First-principles data

* Ca3Ag3P2As (space group P-62m), (10-10) surface, 18.1 Å film: PBEsol+D3(BJ) ionization potential 2.40 eV
* SiSSe (space group P3m1, #156), 2D form, N = 5 layers: r2SCAN+D3(BJ) (remark: doubtful) ionization potential 6.23 eV
* KMgAs (space group P63mc), (11-20) surface, 8.9 Å film: revPBE+D3 ionization potential 2.16 eV
* Ga2BSbAs2(11-20) slab (space group P3m1, #156), 9.7-Å-thick slab: PBEsol ionization potential 4.80 eV